Calculated properties

alpha-quartz GeO$_{2}$, N$_{O}$-H$_{i}$ pair, charge +1, C1 symmetry, local vibrational mode: the 3rd highest of 3, an asymmetric Ge-N-Ge stretch, in a phonon gap by DFT-r2SCAN -> fractional contribution of the defect's nitrogen atom to the kinetic energy of the mode 0.74, fractional contribution of the defect's hydrogen atom to the kinetic energy of the mode 0.13, kinetic energy fraction of the mode localized on a Ge neighbor at 1.91 Å from the defect N 0.05, kinetic energy fraction of the mode localized on a Ge neighbor at 1.92 Å from the defect N 0.04, polar angle θ of the displacement relative to c (defect N) 57 °
monoclinic ZrO$_{2}$ (P2$_{1}$/c, no. 14), Si$_{Zr}$-Si$_{Zr}$ pair, charge 0, C1 symmetry, local vibrational mode: the highest of 3 by DFT-r2SCAN -> fractional contribution to the mode's kinetic energy from the defect silicon atom whose nearest oxygen neighbour is closer 0.43, mode kinetic energy fraction on O at 1.65 Å from the defect Si atom (higher value of 2 such neighbors) 0.22, mode kinetic energy fraction on O at 1.65 Å from the defect Si atom (lower value of 2 such neighbors) 0.14, squared amplitude of the normalised mass-weighted eigenvector on one O atom at a distance of 1.66 Å from the defect Si 0.12
zincblende InP (F-43m, no. 216), Sn$_{In}$-H$_{i}$ pair, charge 0, C3v symmetry, local vibrational mode: the 3rd highest of 4, mostly of atoms other than the defect's H, 2-fold degenerate by DFT-r2SCAN (remark: may lie within the host's longitudinal optical band) -> kinetic energy fraction of the mode localized on a P neighbor at 1.44 Å from the defect H 0.53, squared amplitude of the normalized mass-weighted eigenvector on a nearby P atom (larger value of 2 such atoms) 0.07, squared amplitude of the normalized mass-weighted eigenvector on a nearby P atom (smaller value of 2 such atoms) 0.07
zincblende AlAs, O$_{As}$-V$_{Al}$ pair, charge -2, C3v symmetry, local vibrational mode: the 4th highest of 4, 2-fold degenerate, in a phonon gap by DFT-r2SCAN -> KE(Al)/KE(mode) for Al at 1.93 Å from defect O (maximum over 3 such atoms) 0.16, KE(Al)/KE(mode) for Al at 1.93 Å from defect O (2nd highest ratio of 3 such atoms) 0.16, fraction of the mode's kinetic energy on an Al atom 1.93 Å from the defect's O (3rd largest fraction among 3 such atoms) 0.15, fractional contribution of the defect's oxygen atom to the kinetic energy of the mode 0.13, largest single-atom fractional contribution to the kinetic energy of the mode among 5 nearby arsenic atoms 0.05, fraction of the mode's kinetic energy on a nearby As atom (2nd largest contribution among 5 such atoms) 0.04
wurtzite GaN (P6$_{3}$mc, no. 186), S$_{N}$ center, charge +1, C3v symmetry, local vibrational mode: the 2nd highest of 2, 2-fold degenerate, in a phonon gap by DFT-r2SCAN -> fractional contribution of the defect's sulfur atom to the kinetic energy of the mode 0.77, fraction of the mode's kinetic energy on a Ga atom 2.25 Å from the defect's S atom (largest fraction among 3 such atoms) 0.08, fraction of the mode's kinetic energy on a Ga atom 2.25 Å from the defect's S atom (2nd largest fraction among 3 such atoms) 0.07, squared amplitude of the normalised mass-weighted eigenvector on a Ga atom 2.25 Å from the defect S, 3rd largest of 3 such values 0.05
wurtzite ZnO (P63mc), Al on Zn's site next to Li on Zn's site, charge 0, Cs symmetry, local vibrational mode: the 5th highest of 10, in a phonon gap by DFT-r2SCAN -> fractional contribution of the defect's lithium atom to the kinetic energy of the mode 0.56, mode kinetic energy fraction on O at 1.96 Å from the defect Li atom (higher value of 2 such neighbors) 0.11, mode kinetic energy fraction on O at 1.96 Å from the defect Li atom (lower value of 2 such neighbors) 0.05, squared amplitude of the normalised mass-weighted eigenvector on one O atom at a distance of 1.80 Å from the defect Al 0.03, polar angle θ of the displacement relative to c (defect Li) 9 °
4H-SiC, Be$_{Si}$ center, 4H polytype, charge -1, Cs symmetry, local vibrational mode: the 2nd highest of 3, mainly a stretch of C-Be, in a phonon gap by DFT-r2SCAN -> fraction of the mode's kinetic energy on a C atom 1.83 Å from the defect's Be atom (larger fraction of 2 such atoms) 0.36, lesser of the fractional contributions to the mode kinetic energy from the 2 C neighbours 1.83 Å away from the Be of the defect 0.22, fractional contribution of the defect's beryllium atom to the kinetic energy of the mode 0.14
bixbyite In$_{2}$O$_{3}$, Si$_{In}$-O$_{i}$ pair, charge +2, C1 symmetry, local vibrational mode: the 3rd highest of 5 by DFT-r2SCAN -> squared amplitude of the normalised mass-weighted eigenvector on one O atom at a distance of 1.77 Å from the defect Si 0.35, squared amplitude of the normalised mass-weighted eigenvector on one O atom at a distance of 1.78 Å from the defect Si 0.21, fractional contribution of the defect's silicon atom to the kinetic energy of the mode 0.18, fractional contribution of the defect's oxygen atom to the kinetic energy of the mode 0.05, squared amplitude of the normalised mass-weighted eigenvector on one O atom at a distance of 1.91 Å from the defect Si 0.05, squared amplitude of the normalised mass-weighted eigenvector on one O atom at a distance of 1.93 Å from the defect Si 0.04
C-type Y$_{2}$O$_{3}$, Ge$_{Y}$-N$_{O}$ pair, charge +1, C1 symmetry, local vibrational mode: the highest of 4 by DFT-r2SCAN -> fractional contribution of the defect's nitrogen atom to the kinetic energy of the mode 0.35, squared amplitude of the normalised mass-weighted eigenvector on one O atom at a distance of 3.03 Å from the defect N 0.33, squared amplitude of the normalised mass-weighted eigenvector on one O atom at a distance of 2.85 Å from the defect N 0.21, kinetic energy fraction of the mode localized on a Ge neighbor at 1.86 Å from the defect N 0.03, angle between ⟨111⟩ and the displacement of the defect N atom 8 °
HfZrO$_{4}$ (Pc, no. 7), La$_{Zr}$-N$_{O}$ pair, polar orthorhombic phase, Hf and Zr in alternate (001) planes, charge 0, at a 3-fold site of O, C1 symmetry, local vibrational mode: the only one, mainly a stretch of O-N by DFT-r2SCAN (remark: may lie within the host's longitudinal optical band) -> fractional contribution of the defect's nitrogen atom to the kinetic energy of the mode 0.53, squared amplitude of the normalised mass-weighted eigenvector on one O atom at a distance of 1.53 Å from the defect N 0.41
3C-GaP, Si$_{Ga}$-Si$_{Ga}$ pair, charge +1, C2v symmetry, local vibrational mode: the 2nd highest of 6, shared by the defect's Si and Si by DFT-r2SCAN -> mode kinetic energy fraction on one of the two defect Si atoms 0.32, fraction of the mode's kinetic energy on the other of the two defect Si atoms 0.22, fraction of the mode's kinetic energy on a P atom 2.28 Å from the defect's Si atom (largest fraction among 4 such atoms) 0.15, fraction of the mode's kinetic energy on a P atom 2.28 Å from the defect's Si atom (2nd largest fraction among 4 such atoms) 0.10, squared amplitude of the normalised mass-weighted eigenvector on a P atom 2.28 Å from the defect Si, 3rd largest of 4 such values 0.10, 4th highest kinetic energy distribution (KED) fraction among the 4 phosphorus atoms 2.28 Å from the defect's silicon 0.07
HfO$_{2}$ (Pca2$_{1}$, no. 29), C$_{O}$-Si$_{Hf}$ pair, charge +2, at a 4-fold site of O, C1 symmetry, local vibrational mode: the 3rd highest of 3, shared by the defect's C and Si by DFT-r2SCAN (remark: the structure may be metastable in r2SCAN) -> fractional contribution of the defect's carbon atom to the kinetic energy of the mode 0.39, squared amplitude of the normalised mass-weighted eigenvector on one O atom at a distance of 1.46 Å from the defect C 0.24, fractional contribution of the defect's silicon atom to the kinetic energy of the mode 0.13, squared amplitude of the normalised mass-weighted eigenvector on one O atom at a distance of 1.68 Å from the defect Si 0.06, squared amplitude of the normalised mass-weighted eigenvector on one O atom at a distance of 1.56 Å from the defect C 0.05, squared amplitude of the normalised mass-weighted eigenvector on one O atom at a distance of 1.69 Å from the defect Si 0.05